reconstruction of clean monoclinic HfO2(001) in which 2 Cl were then put in place of O at 2.8 per nm², recoil ejection of Cl from the surface, 7.568 eV primary knock-on atom Cl, 2.26 Å deeper than the outermost atom, 3 Cl–Hf bonds to the slab, directed along the normal toward vacuum, 1.06 nm² cell, 0 K, one simulation | r²SCAN molecular dynamics | backward pull on the Cl atom 8.37 fs into the trajectory: 1.24 eV/Å | backward pull on the Cl atom 17.2 fs into the trajectory: 2.11 eV/Å | backward pull on the Cl atom 25.15 fs into the trajectory: 2.33 eV/Å | backward pull on the Cl atom 35.73 fs into the trajectory: 1.92 eV/Å | backward pull on the Cl atom 47.66 fs into the trajectory: 1.41 eV/Å | backward pull on the Cl atom 58.66 fs into the trajectory: 1.15 eV/Å
chlorine-modified monoclinic ZrO2(-111) (formerly bare, O substituted by 2 Cl, 0.8 per nm²), recoil ejection of Cl from the surface, 6.208 eV primary knock-on atom Cl, 0.16 Å deeper than the outermost atom, 2 Cl–Zr bonds to the slab, directed along the normal toward vacuum, 1.33 nm² cell, 0 K, one simulation | r²SCAN molecular dynamics | backward pull on the Cl atom 85.04 fs into the trajectory: 0.45 eV/Å